Simulation summary

At the r²SCAN+U level, orthorhombic Ce4CmO9 (Imm2, No. 44) shows a total magnetization of 8 μB per formula unit, a saturation magnetization of 0.45 T and a Fermi-level spin polarization of 100 %.

At the r2SCAN meta-GGA level, monoclinic Al3Cm3Si3O12N2 (C2, No. 5) shows a total magnetization of 7 μB per formula unit and a saturation magnetization of 0.31 T.

At the r2SCAN meta-GGA level, EuCm(PO4)2 (I-4m2) shows a total magnetization of 6.99 μB per formula unit and a saturation magnetization of 0.53 T.

At the r²SCAN+rVV10 level, rhombohedral CmSI (R-3m, No. 166) shows a total magnetization of 0.00 μB per formula unit.

According to r2SCAN meta-GGA, cubic Cm2Sn2O7 (Fd-3m, No. 227) has a total magnetization of 0.00 μB per formula unit.

At the r2SCAN meta-GGA level, triclinic BaSrCmNbO6 (P-1, No. 2) shows a total magnetization of 0.00 μB per formula unit.

At the r²SCAN+rVV10 level, rhombohedral Ba3InCmS6 (R-3c, No. 167) shows a total magnetization of 0.00 μB per formula unit.

At the r2SCAN meta-GGA level, monoclinic MgPdCm2O6 (P21/c, No. 14) shows a total magnetization of 0.00 μB per formula unit.

According to r²SCAN+U, CoFeCm2O6 (P21/c) has a total magnetization of 9 μB per formula unit and a saturation magnetization of 0.93 T.

According to r2SCAN meta-GGA, trigonal SrCmIO6 (P-31c, No. 163) has a total magnetization of 0.00 μB per formula unit.

According to r2SCAN meta-GGA, monoclinic Lu3CmS6 (P21/m, No. 11) has a total magnetization of 0.00 μB per formula unit.

According to r2SCAN meta-GGA, monoclinic Ba2BiCmO6 (P21/c, No. 14) has a total magnetization of 0.00 μB per formula unit.